Calculated properties

H interstitial in amorphous InGaZnO4, 168-atom sample no. 8, Fermi level at the conduction band minimum, against ½H2 | HSE06 (relaxed in HSE06) (remark: a learned potential made the glass; not checked against measurements) | formation energy at the most stable site (charge +1) -1.00 eV | formation energy at the most stable site (charge -1, counting only the hydride at -1) 0.67 eV | formation energy at the most stable site (charge -1, as a hydroxyl beside two trapped electrons) 0.23 eV